LDA predicts that the (100) surface of Ni2AuCu [I-4m2] (7.3 Å film) has a net spin moment of 0.23 μB/atom.